compound	symmetry	theory	⟨dNN⟩ (Sc site, 4-fold coordination) [Å]
Au3Sc3S3Te2Se	Cm	PBEsol	2.612